{"compound": "Hf3TiBi4", "space_group": "Pmmn, No. 59", "system": "point defect V(Hf)^× (next to 5 Bi, 3 Hf and 1 Ti), periodic cell with 32 atoms", "method": "HSE06+D3(BJ)", "D(E) averaged from about 0.4 eV below to about 0.4 eV above EF [states/eV per atom]": 0.516}
{"compound": "TaVGe", "space_group": "P4/nmm, No. 129", "system": "point defect Ge(V)^×, periodic cell with 24 atoms", "method": "PBEsol", "D(E) averaged from about 0.4 eV below to about 0.4 eV above EF [states/eV per atom]": 0.566}
{"compound": "LuMn4Al8", "space_group": "C2/m, No. 12", "system": "point defect Pb(Al) (14-fold site), 1/16 substitution", "method": "SCAN+rVV10", "D(E) averaged from about 0.4 eV below to about 0.4 eV above EF [states/eV per atom]": 0.563}
{"compound": "La3NiIn5", "space_group": "P31m, No. 157", "method": "rVV10", "D(E) averaged from about 0.4 eV below to about 0.4 eV above EF [states/eV per atom]": 0.622}
{"compound": "Mo2Ir3Co3", "space_group": "P-6m2, No. 187", "system": "point defect W(Mo) (site 1 of 2), 1/6 substitution", "method": "HISS", "D(E) averaged from about 0.4 eV below to about 0.4 eV above EF [states/eV per atom]": 0.307, "near-EF spin polarization [%]": 4.43, "M_tot per cell [μB]": 17.55, "largest local spin magnetic moment μ_spin [μB]": 2.227}
{"compound": "CuAl7", "space_group": "P4/mmm, No. 123", "system": "point defect Cu(Al)^× (site 3 of 4), periodic cell with 32 atoms", "method": "PBEsol", "D(E) averaged from about 0.4 eV below to about 0.4 eV above EF [states/eV per atom]": 0.377}
{"compound": "Ir7Zn", "space_group": "Fm-3m, No. 225", "system": "point defect V(Ir)^× (next to 12 Ir), periodic cell with 32 atoms", "method": "HSE06", "D(E) averaged from about 0.4 eV below to about 0.4 eV above EF [states/eV per atom]": 0.628}
{"compound": "ZrAuNi4", "space_group": "F-43m", "method": "HLE17", "remark": "doubtful: the average over energy may be far from the value at the Fermi level itself, and can even change the other way", "D(E) averaged from about 0.4 eV below to about 0.4 eV above EF [states/eV per atom]": 0.666}
{"compound": "Pt5SSe9", "space_group": "P3m1, No. 156", "system": "point defect V(Se)^× (site 1 of 9), periodic cell with 45 atoms", "method": "HSE06+D3(BJ)", "D(E) averaged from about 0.4 eV below to about 0.4 eV above EF [states/eV per atom]": 0.159}
{"compound": "AgAl5", "space_group": "P3m1, No. 156", "system": "point defect Al(i)^×, periodic cell with 48 atoms", "method": "PBEsol", "D(E) averaged from about 0.4 eV below to about 0.4 eV above EF [states/eV per atom]": 0.381}
{"compound": "YZr3N4", "space_group": "Cmmm, No. 65", "system": "point defect V(N)^× (next to 1 Y and 5 Zr), periodic cell with 32 atoms", "method": "r2SCAN", "D(E) averaged from about 0.4 eV below to about 0.4 eV above EF [states/eV per atom]": 0.280}
{"compound": "Ir2Co3", "space_group": "I4/mmm, No. 139", "system": "point defect Ni(Ir), 1/10 substitution", "method": "PBEsol", "D(E) averaged from about 0.4 eV below to about 0.4 eV above EF [states/eV per atom]": 1.237, "near-EF spin polarization [%]": -26.35, "M_tot per cell [μB]": 23.63, "largest local spin magnetic moment μ_spin [μB]": 1.734}
{"compound": "Cu3Al", "space_group": "Immm, No. 71", "method": "HSEsol", "D(E) averaged from about 0.4 eV below to about 0.4 eV above EF [states/eV per atom]": 0.213}
{"compound": "Sc2Ir3Sn2", "space_group": "R3m, No. 160", "system": "point defect Sn(Ir)^× (site 2 of 3), periodic cell with 28 atoms", "method": "PBEsol", "D(E) averaged from about 0.4 eV below to about 0.4 eV above EF [states/eV per atom]": 0.299}
{"compound": "Mg4La2PtLi", "space_group": "Pm, No. 6", "method": "r2SCAN+rVV10", "D(E) averaged from about 0.4 eV below to about 0.4 eV above EF [states/eV per atom]": 0.604}
{"compound": "Zr3TiIn3Se8", "space_group": "R-3m, No. 166", "system": "point defect Se(Zr)^×, periodic cell with 30 atoms", "method": "PBEsol", "D(E) averaged from about 0.4 eV below to about 0.4 eV above EF [states/eV per atom]": 0.377}
{"compound": "Zr2Nb2CN", "space_group": "P4mm, No. 99", "method": "vdW-DF3-opt2", "D(E) averaged from about 0.4 eV below to about 0.4 eV above EF [states/eV per atom]": 0.740}
{"compound": "Ti2VCN2", "space_group": "I4mm", "system": "neutral C vacancy, 30-atom cell", "method": "vdW-DF-cx", "D(E) averaged from about 0.4 eV below to about 0.4 eV above EF [states/eV per atom]": 0.470}
{"compound": "VB3", "space_group": "C2/m, No. 12", "method": "mTASK", "D(E) averaged from about 0.4 eV below to about 0.4 eV above EF [states/eV per atom]": 0.165}
{"compound": "Ni2Ge", "space_group": "P63/mmc, No. 194", "system": "point defect Cr(Ge), 8.33% Cr-doped", "method": "PBEsol", "D(E) averaged from about 0.4 eV below to about 0.4 eV above EF [states/eV per atom]": 0.656, "near-EF spin polarization [%]": 12.16, "M_tot per cell [μB]": 2.779, "largest local spin magnetic moment μ_spin [μB]": 2.299}
{"compound": "SrLaAuGe", "space_group": "F-43m", "system": "neutral N interstitial, 32-atom cell", "method": "HSEsol", "D(E) averaged from about 0.4 eV below to about 0.4 eV above EF [states/eV per atom]": 0.204}
{"compound": "FeCo3Pt4", "space_group": "I4/mmm, No. 139", "system": "point defect Cu(Co) (next to 4 Co and 8 Pt), 1/12 substitution", "method": "PBEsol", "D(E) averaged from about 0.4 eV below to about 0.4 eV above EF [states/eV per atom]": 1.042, "near-EF spin polarization [%]": -48.18, "M_tot per cell [μB]": 38.38, "largest local spin magnetic moment μ_spin [μB]": 3.012}
{"compound": "Ba3Cu2Fe2O5Se2", "space_group": "I4/mmm, No. 139", "system": "point defect V(Se)^×, periodic cell with 28 atoms", "method": "PBEsol", "remark": "not the ground state", "D(E) averaged from about 0.4 eV below to about 0.4 eV above EF [states/eV per atom]": 0.427, "near-EF spin polarization [%]": -22.91, "M_tot per cell [μB]": 15.72, "largest local spin magnetic moment μ_spin [μB]": 3.210}
{"compound": "SrMg2Pd", "space_group": "Cmcm", "system": "Ca substituting for Sr, 1 in 8", "method": "PBEsol", "D(E) averaged from about 0.4 eV below to about 0.4 eV above EF [states/eV per atom]": 0.544}